Calculated properties

Within PBEsol, the (10-10) surface of MgAl (space group R-3m) (7.0 Å film) is found to have a work function of 3.77 eV.
Within PBE, copper(110) (6.3 Å slab) is found to have a work function of 4.34 eV. When the (110) surface of Cu (Fm-3m) is measured, the work function is 4.48 eV (fcc, single crystal, (110) face, photoemission).